Computed values

We ran HSE06 on r²SCAN geometries on the nearest metal to an H on metal at an O vacancy holding two H (charge +2) in amorphous Ga2O3 (remark: such values missed their lab check; a learned potential made the glass) and found that its ⁷¹Ga nuclear quadrupole coupling constant C_Q (mean absolute value, 8 sites with Ga in that position) is 16.9 MHz, its minimum absolute ⁷¹Ga quadrupolar coupling constant C_Q among 8 sites where that atom is Ga is 11.1 MHz, its magnitude of the strongest ⁷¹Ga NMR quadrupolar coupling C_Q among 8 such Ga sites is 29.0 MHz, its standard deviation (1σ) of the magnitude of the ⁷¹Ga quadrupolar coupling constant C_Q over 8 sites where that atom is Ga is 6.1 MHz, its ⁷¹Ga mean absolute C_Q over 4 sites bonded to 3 O and 1 H is 19.6 MHz and its ⁷¹Ga mean absolute C_Q over 4 sites bonded to 4 O and 1 H is 14.3 MHz.
We ran r2SCAN meta-GGA on a metal with a share of the trapped electrons at interstitial H (charge -1; with two electrons trapped on metals) in amorphous In-Ga-Zn-O (In:Ga:Zn = 1:4:1) (remark: such values missed their lab check; a learned potential made the glass; some sites may ionize in a larger cell; most sites include a lasting rearrangement of the glass; most sites are probably less stable than at charge +1) and found that its ⁷¹Ga nuclear quadrupole coupling constant C_Q (mean absolute value, 17 sites with Ga in that position) is 22.5 MHz, its minimum absolute ⁷¹Ga quadrupolar coupling constant C_Q among 17 sites where that atom is Ga is 10.3 MHz, its magnitude of the strongest ⁷¹Ga NMR quadrupolar coupling C_Q among 17 such Ga sites is 34.3 MHz and its standard deviation (1σ) of the magnitude of the ⁷¹Ga quadrupolar coupling constant C_Q over 17 sites where that atom is Ga is 7.1 MHz.